Computed values

TiRhGe(112̄0) surface (P6₃/mmc, hexagonal), d_slab = 8.6 Å by LDA => density of states within about 0.2 eV of the Fermi energy 0.867 states/eV per atom